First-principles data

ScInGe₂O₇ (C2), Ca incorporated on the Sc sublattice (Ca_Sc), 1 in every 4 substituted | SOGGA | total magnetic moment per cell: 0.999 μ_B | maximum site-projected spin moment: 0.155 μ_B
TiTa₈ (I4/mmm) | GGA-PBEsol | lowest zone-centre optic mode frequency (negative when imaginary): 71.55 cm-1
Ti₃Ni₄ (R-3), Lu incorporated on the Ti sublattice (Lu_Ti), 1 in every 12 substituted | r²SCAN+rVV10 | density of states N(E) averaged over approximately E_F ± 0.4 eV: 0.748 states/eV per atom
6R-TaS2 (R3m), Cr substituting for Ta (site 1 of 2), 1 in 8 | r²SCAN+rVV10 | substitution energy E_sub: 0.60 eV
Pd₂Cu₂InSn (I4mm), (100) facet, thickness t = 3.8 Å | BEEF-vdW | calculated bandgap energy: 0.00 eV
SnPt₁₁Al₄ (Pm), two solute atoms far from each other | GGA-PBEsol (remark: doubtful: the cells may differ in a second way, such as a distortion that only some of them made, so their differences needn't come from the stated change) | E(pair) − E(isolated defects): 0.540 eV
chalcopyrite CdSnP₂ (I-42d), Ti incorporated on the Sn sublattice (Ti_Sn), 1 in every 8 substituted | MACE-MPA-0+D3(BJ) (machine-learned potential) | substitution energy E_sub: -0.57 eV
Mg2La3Pt2AuIn (Amm2), (010) surface, 19.7 Å film | HISS | calculated bandgap energy: 0.00 eV
Ta₂PdS₆ (C2/m), Ge incorporated on the S sublattice (Ge_S) (site 3 of 3), 1 in every 18 substituted | DFT-LDA (remark: doubtful: it includes the strain energy of another functional's geometry) | substitution energy E_sub: 2.36 eV
SrCu2Se2 (P-3m1), (11-20) surface, 10.3 Å film | PET-OMat-S+D3(BJ) (machine-learned potential) | surface energy γ: 0.71 J/m2
LiSrBi (Pnma), (100) facet, thickness t = 12.1 Å | r²SCAN (remark: doubtful: the cells may differ in a second way, such as a distortion that only some of them made, so their differences needn't come from the stated change) | surface energy γ: 0.78 J/m2
Fe₅Co₆Ge (Immm), neutral Fe vacancy defect (v_Fe) (site 1 of 3), relative to the pure elements, supercell of 24 atoms | r²SCAN | E_form: 2.55 eV
Hf2TiSe2Te4 (C2/m) | HSE06+D3(BJ) | density of states N(E) averaged over approximately E_F ± 0.2 eV: 0.140 states/eV per atom
MnCoGe (P-62m), (10-10) facet, thickness t = 5.3 Å | GGA-PBEsol | calculated bandgap energy: 0.00 eV
SrMgPdSi₂ (I-4m2), Co incorporated on the Pd sublattice (Co_Pd), 1 in every 5 substituted | r²SCAN | substitution energy E_sub: 1.63 eV
Cd4Zn4S5Te3 (P3m1) | HISS | calculated energy separation between the highest filled and lowest empty states: 0.940 eV
Ru₅Rh (C2/m), (001) facet, thickness t = 8.5 Å | GGA-PBEsol | density of states N(E) averaged over approximately E_F ± 0.2 eV: 1.232 states/eV per atom
ordered Na₀.₅Li₀.₅TaS₂ (P-3m1), neutral Li-on-Na antisite defect (Li_Na), relative to the pure elements, supercell of 72 atoms | DFT-LDA (remark: doubtful: it includes the strain energy of another functional's geometry) | E_form: -0.03 eV
ordered Rb₀.₅K₀.₅AuS (Amm2), As incorporated on the S sublattice (As_S) (6-fold site), 1 in every 8 substituted | r²SCAN+D3(BJ) | total magnetic moment per cell: 1 μ_B | maximum site-projected spin moment: 0.341 μ_B
ordered In₀.₅Ga₀.₅As (P-4m2), (100) facet, thickness t = 18.7 Å | AM05 | calculated bandgap energy: 0.49 eV; vs experiment: bulk In0.5Ga0.5As (alloy, F-43m): band gap = 0.81 eV
Hf3NbCN2 (I4mm), (100) surface, 4.5 Å film | MACE-MPA-0 (machine-learned potential) | surface energy γ: 1.75 J/m2
MgWRh6 (P4/mmm), Al substituting for Mg, 1 in 4 | r²SCAN+SOC | substitution energy E_sub: -1.14 eV
HfTi2Al4 (I4/mmm), In substituting for Al, 1 in 16 | HSE | density of states N(E) averaged over approximately E_F ± 0.4 eV: 0.510 states/eV per atom
Ni₄Au₂Sn₇, slab cut parallel to the (001) plane, roughly 8 angstroms thick, using the ordered phase's crystallographic axes, outermost tin atoms replaced by lead | HSE | density of states N(E) averaged over approximately E_F ± 0.2 eV: 0.482 states/eV per atom
Ca₃Ga₄Al₂ (C2/m), neutral Al-on-Ca antisite defect (Al_Ca) (12-fold site), relative to the pure elements, supercell of 27 atoms | HSE (remark: doubtful: it includes the strain energy of another functional's geometry) | E_form: 2.50 eV
Ga₂Te₅ (I4/m), (101) facet, thickness t = 10.3 Å | N12-SX | VBM depth below vacuum: 5.40 eV
ordered W₀.₆Mo₀.₄ (Fmmm), (010) facet, thickness t = 4.5 Å | r²SCAN | work function Φ: 4.56 eV
ZrTi₂PdO (I4/mcm), N incorporated on the O sublattice (N_O), 1 in every 6 substituted | r²SCAN | substitution energy E_sub: 1.44 eV
Cd₃HgZn₂Te₆ (Pm), P incorporated on the Te sublattice (P_Te) (next to 1 Cd and 3 Zn), 1 in every 12 substituted | TPSS (remark: doubtful: it includes the strain energy of another functional's geometry) | substitution energy E_sub: 1.35 eV
Na₂LiCoH₆ (P-3m1), (11-20) facet, thickness t = 10.0 Å | r²SCAN | conduction band minimum below the vacuum level: 2.59 eV
NiAu₄Cu₅ (P4/mmm), (110) facet, thickness t = 4.1 Å | r²SCAN | density of states N(E) averaged over approximately E_F ± 0.2 eV: 0.556 states/eV per atom
YScAs (P4/nmm), (101) facet, thickness t = 3.6 Å | HISS | density of states N(E) averaged over approximately E_F ± 0.2 eV: 0.889 states/eV per atom